NaZnP in P-6m2 by r2SCAN+D3(BJ)+SOC → formation energy -0.51 eV per atom